Computed values

Within r²SCAN+rVV10, C9H19O4PSi [P2_1] is found to have a NN H–O separation of 0.99 Å, a NN H–C separation of 1.09 Å, a C–C nearest-neighbor distance of 1.22 Å, a NN C–O separation of 1.42 Å, a NN P–O separation of 1.48 Å and a NN Si–C separation of 1.84 Å.
SrLa2Zn3 [P4/mmm] was studied in r2SCAN, where its NN La–Zn separation equals 3.22 Å and its NN Sr–Zn separation equals 3.40 Å.
Er2Te4SO14 [P-1] was studied in r2SCAN, where its NN S–O separation equals 1.47 Å, its NN Te–O separation equals 1.84 Å and its NN Er–O separation equals 2.13 Å.
Within r2SCAN, Mg3RhIn4 [I4/mmm] is found to have a NN Mg–In separation of 2.96 Å, a NN Rh–In separation of 2.96 Å and a Mg–Mg nearest-neighbor distance of 3.06 Å.
WAlGe [I4mm] was studied in r2SCAN, where its NN W–Ge separation equals 2.66 Å and its NN Al–Ge separation equals 2.72 Å.
Within r2SCAN, K4PaTa3O12 [Im-3m] is found to have a NN Ta–O separation of 1.95 Å, a NN Pa–O separation of 2.14 Å and a NN K–O separation of 2.89 Å.
TiCuAuZn [F-43m] was studied in r2SCAN, where its NN Cu–Au separation equals 2.67 Å, its NN Ti–Au separation equals 2.67 Å and its NN Ti–Zn separation equals 2.67 Å.
Within r2SCAN, Mg2ZrNb3N6 [C2/m] is found to have a NN Nb–N separation of 2.11 Å, a NN Mg–N separation of 2.18 Å and a NN Zr–N separation of 2.22 Å.
SrZnAsCl [R-3m] was studied in r²SCAN+rVV10, where its NN Zn–As separation equals 2.56 Å and its NN Sr–Cl separation equals 2.86 Å.
Within r2SCAN, MgNiB4 [Pbam] is found to have a B–B nearest-neighbor distance of 1.69 Å, a NN Ni–B separation of 2.12 Å and a NN Mg–B separation of 2.46 Å.
BaSr2FeO5 [Immm] was studied in r²SCAN+U, where its NN Fe–O separation equals 1.92 Å, its NN Sr–O separation equals 2.47 Å and its NN Ba–O separation equals 2.89 Å.
Zn2InAsO6 [C2/c] was studied in r2SCAN, where its NN As–O separation equals 1.79 Å, its NN Zn–O separation equals 1.94 Å and its NN In–O separation equals 2.11 Å.